Computed values

Ti5Ta3N9 (P1) by r2SCAN => formation energy from the elements -1.7 eV per atom